polar orthorhombic Hf0.5Zr0.5O2(001) thin film (space group Pca2_1) with silicon-terminated CoSi2(001) top and bottom electrodes shorted together, 8 cation planes thick, ordered alloy, fluorite-type CoSi2 strained to fit the film, abrupt single-domain model, polarization counted from cubic fluorite, with 1/2 O added for each outermost cation at its top interface, polarized toward the top interface, at the interface that the polarization points toward by r²SCAN+rVV10 (remark: not checked against measurements; the electrode is strained by up to 5.1%) → areal density of Hf(film)–Si(electrode) contacts 15.1 per nm², minimum d(Hf–Si) across the interface (film Hf, electrode Si) 3.06 Å, average Hf(film)–Si(electrode) bond length 3.19 Å